First-principles data

Q: What does HSE06 (relaxed in HSE06) give for F at an interstitial site in amorphous In-Ga-Zn oxide (In:Ga:Zn = 3:2:1 at. ratio) (fluoride site in the -1 state, F–cation distances 2.05 Å (In) and 2.12 Å (Zn), EF at the CB edge, ref. ½F₂) (remark: a learned potential made the glass; not checked against measurements; one site in one model)?
A: The E_f (q = -1) is -2.66 eV.